First-principles data

bixbyite (Ia-3) Y2O3 with a hydroxylated (111) face carrying bridging OH at an areal density of 3.1 nm⁻², surface Y atom (bonded to 5 O, and to O of the adsorbate; 1.5 Å below the adsorbate-free surface's top heavy atom) beside reacted HCOOH (split into CHO2 (on Y) and H (on O)), coverage 0.52 per nm² / PBEsol ΔSCF on r²SCAN+rVV10 geometries (remark: its lab check passed, but had no case like this; other products may be lower; less sure for a transition metal in a compound) / Y 3d5/2 chemical shift referenced to the substrate's own Y 3d5/2 line: 0.49 eV